Calculated properties

* a-InGaZnO4 (low density, 5.24 g/cc), Ga atom (bonded to 4 O; 3.74 Å from the defect) at interstitial H (charge +1; as a hydroxyl; nearest metals In at 2.6 Å, In at 2.6 Å, In at 2.9 Å, Ga at 3.1 Å and In at 3.1 Å): LAK on r2SCAN geometries (remark: such values missed their lab check; a learned potential made the glass) quadrupole interaction constant C_Q of the ⁷¹Ga nucleus -18.6 MHz
* amorphous multicomponent oxide with In, Ga and Zn cations in a mole ratio of 1:3:2, Ga atom (bonded to 4 O; 3.19 Å from the defect) at an O vacancy (charge +2; the missing O was bonded to 1 In and 2 Ga; nearest metals Ga at 2.3 Å, In at 2.3 Å, Ga at 2.8 Å, Ga at 3.2 Å and Ga at 3.2 Å): HSE06 on r2SCAN geometries (remark: such values missed their lab check; a learned potential made the glass) quadrupole interaction constant C_Q of the ⁷¹Ga nucleus 17.9 MHz
* amorphous multicomponent oxide with In, Ga and Zn cations in a mole ratio of 4:2:3, Ga atom (bonded to 4 O; 3.49 Å from the defect) at interstitial H (charge +1; as a hydroxyl; nearest metals In at 2.6 Å, In at 2.7 Å, Zn at 2.9 Å, In at 3.2 Å and In at 3.3 Å): DFT-r2SCAN (remark: such values missed their lab check; a learned potential made the glass) quadrupole interaction constant C_Q of the ⁷¹Ga nucleus 16.5 MHz, electric-field-gradient (EFG) asymmetry η 0.30
* amorphous In-Ga oxide (In:Ga = 1:1), Ga atom (bonded to 5 O at 1.86 to 2.00 Å), defect-free, quenched sample 2: DFT-r2SCAN (remark: such values missed their lab check; a learned potential made the glass) quadrupole interaction constant C_Q of the ⁷¹Ga nucleus 19.3 MHz, electric-field-gradient (EFG) asymmetry η 0.33
* amorphous-phase Ga2O3, Ga atom (bonded to 4 O; 3.74 Å from the defect) at an O vacancy (charge 0; the missing O was bonded to 3 Ga; nearest metals Ga at 1.3 Å, Ga at 1.7 Å, Ga at 2.4 Å, Ga at 3.3 Å and Ga at 3.7 Å): LAK on r2SCAN geometries (remark: such values missed their lab check; a learned potential made the glass; the sign means little, as η is near 1) quadrupole interaction constant C_Q of the ⁷¹Ga nucleus -21.1 MHz
* amorphous oxide of In and Ga in the atomic ratio 1:5, Ga atom (bonded to 4 O; 3.64 Å from the defect) at an O vacancy (charge 0; the missing O was bonded to 3 Ga; nearest metals Ga at 1.5 Å, Ga at 1.8 Å, Ga at 2.1 Å, Ga at 3.2 Å and Ga at 3.5 Å): LAK on r2SCAN geometries (remark: such values missed their lab check; a learned potential made the glass) quadrupole interaction constant C_Q of the ⁷¹Ga nucleus -20.0 MHz
* amorphous multicomponent oxide with In, Ga and Zn cations in a mole ratio of 1:1:4, Ga atom (neighbours O at 1.79, 1.82 and 1.87 Å; H at 1.77 Å; nearest metal In at 3.18 Å; 1.77 Å from the defect) at an O vacancy holding two H (charge +2; as one H on metal and a hydroxyl; the missing O was bonded to 2 Ga and 1 Zn; nearest metals Ga at 1.8 Å, Zn at 1.9 Å, Ga at 2.0 Å, Ga at 3.2 Å and Ga at 3.4 Å): HSE06 on r2SCAN geometries (remark: such values missed their lab check; a learned potential made the glass) quadrupole interaction constant C_Q of the ⁷¹Ga nucleus 24.2 MHz, electric-field-gradient (EFG) asymmetry η 0.67
* amorphous In-Ga-Zn oxide (In:Ga:Zn = 1:1:2), Ga atom (bonded to 4 O; 3.86 Å from the defect) at interstitial H (charge -1; as H on metal; nearest metals Zn at 1.7 Å, In at 2.1 Å, Zn at 2.3 Å, Ga at 2.6 Å and In at 3.2 Å): DFT-r2SCAN (remark: such values missed their lab check; a learned potential made the glass; usually not the lowest form at this charge) quadrupole interaction constant C_Q of the ⁷¹Ga nucleus -15.2 MHz, electric-field-gradient (EFG) asymmetry η 0.05
* amorphous multicomponent oxide with In, Ga and Zn cations in a mole ratio of 1:3:6, Ga atom (with a share of the trapped electrons; neighbours O at 1.86, 1.93 and 1.95 Å; nearest metal Ga at 2.50 Å; 1.68 Å from the defect) at an O vacancy (charge 0; the missing O was bonded to 2 Ga and 1 Zn; nearest metals Ga at 1.3 Å, Ga at 1.7 Å, Zn at 2.3 Å, Ga at 3.1 Å and Zn at 3.1 Å): DFT-r2SCAN (remark: such values missed their lab check; a learned potential made the glass) quadrupole interaction constant C_Q of the ⁷¹Ga nucleus -23.7 MHz, electric-field-gradient (EFG) asymmetry η 0.18
* amorphous multicomponent oxide with In, Ga and Zn cations in a mole ratio of 1:2:1, Ga atom (bonded to 4 O at 1.84 to 1.91 Å), undefected host, quenched structure no. 2: HSE06 on r2SCAN geometries (remark: such values missed their lab check; a learned potential made the glass) quadrupole interaction constant C_Q of the ⁷¹Ga nucleus -14.0 MHz
* amorphous multicomponent oxide with In, Ga and Zn cations in a mole ratio of 2:2:1, Ga atom (bonded to 4 O at 1.85 to 1.89 Å), undefected host, quenched structure no. 7: DFT-r2SCAN (remark: such values missed their lab check; a learned potential made the glass) quadrupole interaction constant C_Q of the ⁷¹Ga nucleus 25.1 MHz, electric-field-gradient (EFG) asymmetry η 0.39
* amorphous Ga-Zn oxide (Ga:Zn = 5:1), Ga atom (bonded to 4 O; 3.69 Å from the defect) at an O vacancy (charge +2; the missing O was bonded to 3 Ga; nearest metals Ga at 2.3 Å, Ga at 2.3 Å, Ga at 2.6 Å, Ga at 2.8 Å and Ga at 3.5 Å): LAK on r2SCAN geometries (remark: such values missed their lab check; a learned potential made the glass) quadrupole interaction constant C_Q of the ⁷¹Ga nucleus 7.7 MHz
* amorphous In-Ga-Zn oxide (In:Ga:Zn = 1:4:1), Ga atom (with a share of the trapped electrons; neighbours O at 1.96, 1.96 and 1.96 Å; nearest metal In at 2.67 Å; 1.53 Å from the defect) at an O vacancy holding one H (charge -1; as H on metal; the missing O was bonded to 1 In and 2 Ga; nearest metals Ga at 1.5 Å, In at 1.6 Å, Ga at 2.3 Å, Ga at 3.3 Å and Zn at 3.6 Å): DFT-r2SCAN (remark: such values missed their lab check; a learned potential made the glass; metals trap two of the electrons, and in HSE06 such forms are almost never as stable as charge +1) quadrupole interaction constant C_Q of the ⁷¹Ga nucleus -16.9 MHz, electric-field-gradient (EFG) asymmetry η 0.31
* amorphous multicomponent oxide with In, Ga and Zn cations in a mole ratio of 2:1:1, Ga atom (bonded to 5 O at 1.87 to 2.03 Å), undefected host, quenched structure no. 4: LAK on r2SCAN geometries (remark: such values missed their lab check; a learned potential made the glass) quadrupole interaction constant C_Q of the ⁷¹Ga nucleus -6.1 MHz
* amorphous oxide of Ga and Zn in the atomic ratio 2:1, Ga atom (bonded to 5 O; 2.88 Å from the defect) at interstitial H (charge -1; as a hydroxyl; nearest metals Ga at 2.4 Å, Zn at 2.4 Å, Ga at 2.7 Å, Ga at 2.9 Å and Ga at 2.9 Å): LAK on r2SCAN geometries (remark: such values missed their lab check; a learned potential made the glass; metals trap two of the electrons, and in HSE06 such forms are almost never as stable as charge +1; includes a lasting rearrangement of the glass; the sign means little, as η is near 1) quadrupole interaction constant C_Q of the ⁷¹Ga nucleus 17.9 MHz
* amorphous oxide of In and Ga in the atomic ratio 2:1, Ga atom (bonded to 5 O at 1.86 to 2.03 Å), undefected host, quenched structure no. 2: DFT-r2SCAN (remark: such values missed their lab check; a learned potential made the glass) quadrupole interaction constant C_Q of the ⁷¹Ga nucleus 19.2 MHz, electric-field-gradient (EFG) asymmetry η 0.65